Q: What does DFT (r2SCAN) give for SrNiN [P4/mmm]?
A: The E_f is -0.65 eV atom⁻¹.

Task: estimate the DFT (r2SCAN) result for CeHgV2O8 [I-4m2].
Answer: principal component of the electric field gradient at the mercury site 12.5 ×10²¹ V/m², EFG asymmetry parameter η at the Hg site 0.00, magnitude of the Hg quadrupole coupling constant 117 MHz and highest nuclear quadrupole resonance frequency of mercury 58.3 MHz

Q: What does DFT (r2SCAN) give for W8Mn [I4/mmm]?
A: The Weiss constant θ is 300 K.

Q: What does DFT (r2SCAN) give for PtAgB [R-3m]?
A: The principal component of the electric field gradient at the platinum site is -16.9 ×10²¹ V/m² and the EFG asymmetry parameter η at the Pt site is 0.00.

Task: estimate the DFT (r2SCAN) result for Zr2PtAl3 [R-3m].
Answer: DOS at E_F with SOC 0.31 per eV per atom

Task: estimate the r²SCAN+rVV10 with HSE06 band edges result for thortveitite-type In2Si2O7(010) on a cubic PbS(111) substrate (remark: this method missed its lab check).
Answer: conduction-band edge of the film above that of the substrate 1.21 eV

Q: What does r²SCAN+rVV10 give for AgAuTeSe3 [P21/m]?
A: The principal component of the electric field gradient at the gold site is 21.6 ×10²¹ V/m², the EFG asymmetry parameter η at the Au site is 0.04, the magnitude of the Au quadrupole coupling constant is 286 MHz and the highest nuclear quadrupole resonance frequency of gold is 143 MHz.

Q: What does r²SCAN+rVV10 with HSE06 band edges give for a ZrNBr/BiITe heterobilayer?
A: The conduction-band edge of the top layer above that of the bottom layer is 0.308 eV.

Task: estimate the DFT (r2SCAN) result for SrAu4Al4 [I4/m].
Answer: magnitude of the Au quadrupole coupling constant 462 MHz and highest nuclear quadrupole resonance frequency of gold 236 MHz

Q: What does DFT (r2SCAN) give for Au-197 Moessbauer spectrometry of Ag4Au2In3 [P-1]?
A: The Mössbauer quadrupole splitting of gold is -0.45 mm/s, the principal component of the electric field gradient at the gold site is -4.16 ×10²¹ V/m² and the EFG asymmetry parameter η at the Au site is 0.34.

Task: estimate the HSE06 + spin-orbit coupling result for holes in MnP4 [Cc].
Answer: maximum PF/τ at 300 K with a Seebeck coefficient of at least 100 μV/K in magnitude 5.5 ×10¹⁰ W/(m K² s)

Q: What does DFT (r2SCAN) give for Fe6AlSn [P4/mmm]?
A: The lowest plasmon energy is 17.90 eV and the hyperbolic bandwidth is 0.00 eV.

Q: What does DFT (r2SCAN) give for Li2IrO3 [P-1]?
A: The average QTAIM charge of Li is 0.90 e, the average QTAIM charge of Ir is 1.64 e and the average QTAIM charge of O is -1.15 e.

Q: What does DFT (r2SCAN) give for CaNb3O8 [Cm]?
A: The root mean square displacement (RMSD) of Ca along the crystallographic a axis at 298 K is 0.078 Å, the square root of the b-axis mean-square displacement of Ca at 298 K is 0.079 Å, the Ca c-axis RMS displacement at 298 K is 0.083 Å, the root mean square displacement (RMSD) of Nb along the crystallographic a axis at 298 K is 0.069 Å, the square root of the b-axis mean-square displacement of Nb at 298 K is 0.069 Å and the Nb c-axis RMS displacement at 298 K is 0.073 Å.

Task: estimate the r²SCAN+rVV10 with HSE06 band edges result for Ba_i in hexagonal antiperovskite Ba3SbN.
Answer: ZPL energy for hole capture by the +1 charge state 0.80 eV, reorganisation energy λ for hole capture by a centre of charge +1 0.23 eV, mean phonon energy of the q → q + 1 hole-capture transition with q = +1 28 meV, emission peak energy for radiative hole capture in charge state +1 0.57 eV and emission linewidth at 300 K for hole capture by the +1 charge state 0.27 eV

Task: estimate the DFT (r2SCAN) result for Sc2MoO6 [P42/mnm] (at 300 K).
Answer: lattice component of thermal conductivity (κ_l) 5.1 W/(m K), κ_L (isotopically pure) 5.1 W/(m K), κ_L at 100 nm grain size 4.2 W/(m K), phonon thermal diffusivity 1.9 mm²/s and heat-capacity-weighted anharmonic linewidth (% of frequency) 5.9